{"compound": "Au2C2Nb3Tl", "space_group": "P3m1, no. 156", "method": "r2SCAN+rVV10", "D_calc [g/cc]": 12.15, "formation energy with respect to competing phases [meV per atom]": 81, "cohesive energy per atom [eV/atom]": 6.05, "density of states at the Fermi level [per eV per atom]": 0.37}
{"compound": "Ca3Pb3Bi6Te16", "space_group": "C2/m", "system": "(001) surface", "method": "r2SCAN+rVV10", "work function φ [eV]": 5.9}
{"compound": "Ba5Mg2O16Si4Sr", "space_group": "C2, no. 5", "method": "r2SCAN meta-GGA", "calculated bandgap [eV]": 5.5}
{"compound": "BaMg2N6SrTa2", "space_group": "P2_1/m, no. 11", "method": "r2SCAN meta-GGA", "volume per atom [Å3/atom]": 14}
{"compound": "NTiZr4", "space_group": "C2/m, no. 12", "method": "r2SCAN meta-GGA", "volume per atom [Å3/atom]": 19}
{"compound": "Nb2NiO9Sr3", "space_group": "P-3c1, no. 165", "method": "r2SCAN meta-GGA", "net magnetization [μ_B/atom]": 0.0}
{"compound": "CuP15", "space_group": "P21/c", "system": "(010) surface", "method": "r2SCAN meta-GGA", "specific surface energy [J m⁻²]": 0.1}
{"compound": "NaTe2Y", "space_group": "R-3m, no. 166", "method": "r2SCAN+rVV10", "formation enthalpy [eV/atom]": -1.6}
{"compound": "HfTiO4", "space_group": "P-1", "method": "G0W0 from r2SCAN, before the exciton", "calculated G0W0 band gap without excitonic effects [eV]": 5.20}
{"compound": "Ge10MoNaSe4Te8", "space_group": "P3m1, no. 156", "system": "(10-12) face", "method": "r2SCAN+rVV10", "specific surface energy [J m⁻²]": 0.4}
{"compound": "NbO5V", "space_group": "Pnma, no. 62", "system": "(0 1 0) face", "method": "r2SCAN+rVV10", "remark": "may be polar", "specific surface energy [J m⁻²]": 2.2}
{"compound": "GaLiN4Si2", "space_group": "I-4, no. 82", "method": "HSE06 hybrid DFT", "formation enthalpy [eV/atom]": -1.0}
{"compound": "AlAsBeTe", "space_group": "Pca2_1, no. 29", "method": "HSE06 hybrid DFT", "calculated E_g (direct) [eV]": 2.55, "bandgap calculated with spin–orbit coupling (SOC) [eV]": 2.32, "D_calc [g/cc]": 4.37, "formation energy with respect to competing phases [meV per atom]": 23}
{"compound": "AgLaSrTe3", "space_group": "Pnma, no. 62", "method": "r2SCAN meta-GGA", "formation enthalpy [eV/atom]": -1.5}
{"compound": "Ga2Ta", "space_group": "Cmcm, no. 63", "system": "(0 2 1) face", "method": "r2SCAN meta-GGA", "work function φ [eV]": 4.3}
{"compound": "Zr2Ni2H5", "space_group": "Amm2", "system": "(104) surface, no spin", "method": "r2SCAN meta-GGA", "specific surface energy [J m⁻²]": 1.4}
{"compound": "VSbO4", "space_group": "P-1", "method": "r2SCAN+D4", "volume per atom [Å3/atom]": 15}
{"compound": "Cu2Ni3Pt13", "space_group": "P31m, no. 157", "system": "(0001) face, slab: large", "method": "RPBE", "DFT (RPBE) adsorption energy for O* [eV]": 1.70, "energy of adsorption of OH (GGA-RPBE) [eV]": 1.07, "RPBE-calculated ΔE_ads(O) − ΔE_ads(OH) [eV]": 0.62}
{"compound": "N4Ti3", "space_group": "Pm-3m, no. 221", "method": "r2SCAN+rVV10", "formation enthalpy [eV/atom]": -1.5}
{"compound": "Mg3Si4O10Cl2", "space_group": "C2/m", "method": "r2SCAN+U+rVV10", "net magnetization [μ_B/atom]": 0.0}
{"compound": "Br3LuSb", "space_group": "P-3, no. 147", "method": "HSE06 hybrid DFT", "calculated E_g (direct) [eV]": 1.62}
{"compound": "Pd5Se2", "space_group": "C2/c", "method": "RPBE", "remark": "+4.18 eV on another face", "energy of adsorption of OOH (GGA-RPBE) [eV]": 4.51}
{"compound": "CaPbGeO4", "space_group": "Pnma", "method": "DFT (PBEsol)", "net magnetization [μ_B/atom]": 0.0}
{"compound": "Bi10Cu11S23Sb2", "space_group": "Pm, no. 6", "method": "r2SCAN meta-GGA", "bulk modulus B [GPa]": 48}